DFT results

We ran r2SCAN hyperfine tensors in a cluster-correlation expansion (single nuclei) on 3C-SiC:NV⁻ (2.4% C-13, 1.05% Si-29) at an applied strain of (+1, +1, 0)% and found that its Ramsey dephasing time is 1.05 µs.

When the NV⁻ defect in diamond containing 3.55% carbon-13 and strained by (−1.5, +1.5, 0)% is calculated with r2SCAN hyperfine tensors in a cluster-correlation expansion, the Ramsey dephasing time is 0.339 µs and the T$_{2}$ is 0.282 ms.